Calculated properties

Al₂InNAs₂ (space group I4̄m2, #119) by DFT (PBEsol) -> lowest zone-center optical phonon frequency (negative if imaginary) 53.48 cm^-1